First-principles data

formula & space group & case & functional & remark & result \\
\hline
Al–CH$_3$ bond cleavage in adsorbed Al(CH$_3$) to give adsorbed fragments on Ru(0001) & - & - & harmonic transition-state theory on r²SCAN+rVV10//rev-vdW-DF2 & the same calculation in rev-vdW-DF2 missed its lab check on barriers & base-10 logarithm of the forward reaction rate constant in s⁻¹ at 200 °C 3.6; base-10 logarithm of the forward reaction rate constant in s⁻¹ at 300 °C 5.0; base-10 logarithm of the forward reaction rate constant in s⁻¹ at 400 °C 5.9; log10(k$_{rev}$/s⁻¹) at 300 °C, per site at unit coverages 7.5 \\
the gas-phase dissociative ionization e⁻ + InBr3(OMe2) → InBr3⁺ + Me2O + 2 e⁻ & - & - & ωB97M-V//ωB97X-D3(BJ) & not checked against measurements & 0 K thermochemical limit for the reaction 11.16 eV \\
gallium monophosphide & - & C-on-Ga substitution (C$_\text{Ga}$) & r²SCAN & - & QTAIM charge of the C atom with the defect in the +1 charge state -0.97 e; QTAIM charge of the C atom with the defect in the 0 charge state -1.37 e; QTAIM charge of the C atom with the defect in the -1 charge state -1.73 e; QTAIM charge of the C atom with the defect in the -2 charge state -1.75 e \\
gas-phase dissociative electron attachment e⁻ + Ru(allyl)2(cod) → Ru(allyl)(cod)⁻ + allyl & - & cod: 1,5-cyclooctadiene & r²SCAN-D4//ωB97X-D3(BJ) & not checked against measurements & 0 K thermochemical limit for the reaction 0.95 eV \\
a single Co adatom on Si(100)-(2×1), with one Cl on each dimer atom & - & - & transition-state theory on rev-vdW-DF2 with r²SCAN+rVV10's prefactor & the same calculation in r2SCAN+rVV10 missed its lab check on barriers; it lies within the top layers, so is no ordinary adatom; functionals disagree on its spin & site-to-site jump frequency per path along the easiest direction at 25 °C 7.9e-12 s⁻¹; site-to-site jump frequency per path along the easiest direction at 100 °C 5.6e-07 s⁻¹; site-to-site jump frequency per path along the easiest direction at 250 °C 0.19 s⁻¹; site-to-site jump frequency per path along the easiest direction at 400 °C 220 s⁻¹ \\
the gas-phase reaction Si(NMe2)3(acac) → Si(NMe2)3 + acac & - & acac: acetylacetonato & ωB97M(2)//PBE0-D3(BJ) & not checked against measurements & BDE_298 429.0 kJ mol⁻¹ \\
near-interfacial V_O in Si$_{0.75}$Ge$_{0.25}$(001)/SiO$_2$/HfO$_2$ (Si$_{0.75}$Ge$_{0.25}$ pseudomorphic to Si) & - & 0.1 Å into the amorphous SiO2 from interface 1, the upper (001) face of Si0.75Ge0.25 against SiO2, at a site bonded to 2 Si, Fermi level at the VBM of Si0.75Ge0.25, against O2 molecules & HISS & one site in one model; not checked against measurements & defect formation energy in charge state 0 4.88 eV; defect formation energy in charge state -1 8.03 eV; defect formation energy in charge state -2 9.62 eV \\
reaction of SiHCl$_3$ with N$_2$H$_4$ to form SiHCl$_2$NHNH$_2$ and HCl in the gas phase & - & - & ωB97X-D3(BJ) & - & Si–Cl bond distance (reacting bond, first reactant) 2.03 angstrom; Mayer bond order (MBO) of the reactive Si–Cl bond in the first reactant 1.22; first reactant's Hirshfeld charge on silicon 0.35 e; bond distance d(H–N) (reactant 2, reacting bond) 1.02 angstrom; Mayer bond order in reactant 2 of the H–N bond involved in the reaction 0.99 \\
gas-phase reaction TeH(NEtMe) → TeH + NEtMe & - & - & r²SCAN-D4//PBE0-D3(BJ) & not checked against measurements; spin-orbit coupling is treated only roughly & BDE_298 143.6 kJ mol⁻¹ \\
monoclinic ZrO2 & P21/c & B on Zr's site, with chemical potentials relative to the elements of 0 eV for B and 0 eV for Zr & r²SCAN with HSE06 band edges + a polaron self-interaction correction & not checked against measurements & defect formation energy of the 0 charge state for E$_F$ at the valence band edge 7.18 eV \\
wz-AlN containing Mg and Hf at overall cation-site fractions of 25% and 25%, with both dopants limited to every other (0001) cation layer & - & stress-free, Al24Mg12Hf12N48 cell & r²SCAN+rVV10 & this method missed its lab check & high-frequency dielectric constant perpendicular to the c axis 5.12; ε$_∞$,∥ 5.35 \\
gas-phase silylation TS for In(CH$_3$)$_3$ + SiH$_4$ → In(SiH$_3$)(CH$_3$)$_2$ + CH$_4$ & - & singlet path & ωB97X-D3(BJ) & - & In···C separation in the bond undergoing cleavage 2.38 angstrom; order of the breaking indium-carbon bond from Mayer analysis 0.55; H···Si separation in the bond undergoing cleavage 1.86 angstrom; order of the breaking hydrogen-silicon bond from Mayer analysis 0.43; interatomic distance R(In-Si) of the incipient bond 2.82 angstrom; Mayer bond order of the incipient In···Si bond 0.40 \\
step in which adsorbed AlH(CH$_3$)$_2$ and adsorbed TaI$_5$ react to give adsorbed AlH(CH$_3$)$_2$I and adsorbed TaI$_4$ on Al-terminated Al$_3$Ta(110) & - & - & rev-vdW-DF2 & this method missed its lab check; only an estimate, as no saddle converged & barrier height from the separately adsorbed reactants 0.59 eV \\
ruthenium monoaluminide & Pm-3m & helium trapped by the aluminum vacancy & r²SCAN & not checked against measurements; the lone vacancy reconstructs, with one Ru atom moved from its own site to a site of Al & log10 of the vacancy concentration per host atom required to trap 50% of the He at 100 °C -40.4; log10 of the vacancy concentration per host atom required to trap 50% of the He at 400 °C -22.4; log10 of the vacancy concentration per host atom required to trap 50% of the He at 800 °C -14.0 \\
beta-gallium sesquioxide & - & Cr-on-Ga substitution (Cr$_\text{Ga}$), on the Ga site with 4 O neighbours at a mean 1.84 Å, net spin 0 μB at charge +3 and 1 μB at charge +2 & r²SCAN & a lower electronic state was found; one charge would lose its carrier to a band; such values missed their lab check & full width at half maximum of the emission band at 0 K for electron capture at charge +3 0.54 eV \\
phosphosilicate glass with one P to eight Si (modelled as Si32P4O74) & - & reaction P=O + HF → P(F)-OH of one molecule with one P=O bond, at one 1.45 Å bond picked for a low transition state, with the attacked P bonded to 4 O, and the double bond's O to 1 P & rev-vdW-DF2 on r²SCAN+rVV10 geometries & barely checked against measurements; the glass is a bond-switching model; other bonds change too; probably about 0.2 eV too low, to judge by coupled cluster on molecules; the highest of 2 saddles & transition-state energy relative to the gas-phase molecule and pristine glass 0.01 eV; reaction barrier measured from the molecule's most stable state beside the bond 0.50 eV \\
tantalum(IV) carbide & Fm-3m & Al randomly substituted for Ta, 2.9 per 100 lattice sites, or 6% of the Ta sites & PBEsol & - & Fermi-level DOS per atom 0.28 states/(eV atom) \\
the reaction Si3H8* + I* → SiH3SiH2SiH2* + HI* on Si-terminated TaSi2(10-12) & - & - & rev-vdW-DF2 & not checked against measurements; the surface itself rearranges & Δ$_r$E for separately adsorbed species 0.67 eV \\
α-quartz silicon(IV) oxide & P3$_2$21 & S-on-O substitution (S$_\text{O}$), net spin 1 μB at charge +1 and 0 μB at charge 0 & r²SCAN + one-dimensional multiphonon theory with HSE06 coupling & such values missed their lab check badly, and real capture can be far faster & direct nonradiative multiphonon hole capture cross section at T = 300 K, initial charge state 0 3.7e-16 cm² \\
H$_2$S adsorbed on a bare Si$_{0.5}$Ge$_{0.5}$(100) slab, p(2×2), dimers buckled & - & coverage 0.82 per nm², intact & RPBE-D3//r²SCAN+rVV10 & the same calculation in r2SCAN+rVV10 missed its lab check; one random arrangement of the alloy; at best metastable, as a reacted form is lower in r2SCAN+rVV10 & adsorption energy (negative if bound) -0.77 eV \\
a-Al$_2$O$_3$ (7.2 OH/nm²) & - & reaction O-H* + Mo(MeCp)(CO)2(NO) → O-Mo(CO)2(NO)* + MeCpH (Mo(MeCp)(CO)2(NO) = dicarbonyl(methylcyclopentadienyl)(nitrosyl)molybdenum) at a full inhibitor layer of bis(dimethylamino)dimethylsilane (bound by SiMe2(NMe2)2 + H* → SiC4H12N* + C2H7N; 1.8 per nm²), less one molecule per cell,, 1.11 nm² cell & r²SCAN+rVV10 & one patch of a glass that a learned potential made; the slab has a lower form & r‡(H–C) for the reacting atoms 1.24 angstrom; r‡(Mo–O) for the reacting atoms 2.06 angstrom; r‡(O–H) for the reacting atoms 1.42 angstrom; shortest reacting Mo–C bond distance in the transition-state structure, of 5 2.46 angstrom; r$_{TS}$(Mo–C), longest of 5 reacting contacts 3.13 angstrom \\
polar o-Hf$_{0.5}$Zr$_{0.5}$O$_2$ with 6.25% of the cations replaced by Ga and 1.56% of the O sites left vacant as compensation & - & (001) film at -1% biaxial strain, one quasi-random Hf15Zr15Ga2O63 cell, uniform polarization reversal with the polar and spacer layers swapping roles & r²SCAN & the same calculation in r2SCAN+rVV10 missed its lab check; real films switch at far lower fields & intrinsic coercive field from the maximum slope of the switching path, forward 8.6 MV/cm; ideal coercive field from the steepest point of the switching energy profile, backward 6.1 MV/cm \\
one Hf atom on free-standing pristine hexagonal bilayer SiO2 & - & where it lands & r²SCAN+rVV10 & this method missed its lab check & perpendicular distance from the mid-plane of the sheet 2.71 angstrom \\
reaction Al(acac)(CH3)2* → Al(acac)(CH3)* + CH3* on Al-terminated θ-CuAl2(001) & - & acac: acetylacetonate & harmonic transition-state theory on rev-vdW-DF2 & this method missed its lab check on barriers & base-10 logarithm of the forward reaction rate constant in s⁻¹ at 200 °C 7.5; base-10 logarithm of the forward reaction rate constant in s⁻¹ at 300 °C 8.3; base-10 logarithm of the forward reaction rate constant in s⁻¹ at 400 °C 8.9; log10(k$_{rev}$/s⁻¹) at 300 °C, per site at unit coverages 6.2; log10 of the reaction probability per gas-surface collision at 300 °C 0.0 \\